Formula, Space group, System, Functional, Calculated band gap [eV], measured
zinc blende aluminum arsenide, #216, +1% uniaxial strain along [001], PBE0, 2.76, unstrained AlAs (F-43m): band gap = 2.23 eV